Simulation summary

Compound & Symmetry & Theory & Average distance from the Ca site to its 5 nearest neighbors [Å] \\
\hline
monoclinic Ca2HfSnO6 & #12 & r2SCAN & 2.410 \\